Calculated properties

Formula; Symmetry; Case; Functional; Remark; Result
(101) surface of α-cristobalite SiO2 with a single-silanol density of 4.9 nm⁻²; -; etch step (*O)3Si(OCH3) + HCl(g) → (*O)3SiCl + CH3OH(g) (HCl replacing OCH3), cell area 1.63 nm²; HSE06-D3(BJ)//r²SCAN+rVV10 with a ωB97M-V cluster correction; r2SCAN+rVV10 missed its lab check on barriers; "activation barrier (from the adsorbed state) 1.16 eV; transition-state energy (relative to the separated reactants) 0.76 eV; reverse barrier (from the adsorbed products) 0.81 eV"
rhombohedral GaInO4Zn; R3m, no. 160; Co substitutional on Zn (Co(Zn)); DD-RSH-CAM; this method missed its lab check on levels; emission width at 300 K (hole capture at charge 0) 0.72 eV
fluorinated monoclinic HfO2(-111) surface at a F coverage of 18.3 nm⁻²; -; ligand transfer F* + Hhfac → hfac* + HF, which hands hfac to a top Hf atom (originally bonded to 5 F and 3 O), 1.31 nm² supercell; ωB97M-V//r²SCAN+rVV10; "r2SCAN+rVV10 missed its lab check on barriers; the barrier may be largely the molecule's release from another site; the starting site has a lower form; the surface is metastable, as it has a lower form"; "activation barrier (from the adsorbed state) 1.18 eV; transition-state energy (relative to the separated reactants) 0.29 eV; reverse barrier (from an intermediate) 0.98 eV"
decomposition of surface-bound MoI2 to surface-bound MoI and iodine adatom on Mo(110); -; -; harmonic transition-state theory on rev-vdW-DF2; this method missed its lab check on barriers; log10 of the backward rate constant in s⁻¹ (300 °C, per site at unit coverages) 7.9
the reaction HCN* → CN* + H* on Al/Ir-terminated IrAl(110); -; -; r²SCAN+rVV10//rev-vdW-DF2; the same calculation in rev-vdW-DF2 missed its lab check; "activation barrier from the adsorbed reactant 1.03 eV; energy of the transition state relative to the gas-phase reactant -0.51 eV"
zinc blende Al0.83Sc0.17N doped with 16.7% Y on the cation sites; -; zero pressure, one Al32Sc8Y8N48 SQS; r²SCAN+rVV10; not checked against measurements; lattice constant a 4.593 Å
C2H2(a) → 2 CH(a) over Ru(10-15); -; -; RPBE//rev-vdW-DF2; not checked against measurements; reaction energy (each species adsorbed separately) -0.34 eV
initially bare Si(100), with buckled dimers (p(2×2)), after adsorbing 5.1 H per nm²; -; 1.18 nm² cell; RPBE//r²SCAN+rVV10; r2SCAN+rVV10 missed its lab check on level shifts; shift of the vacuum level from the unmodified surface (against the potential deep in the slab) -0.24 eV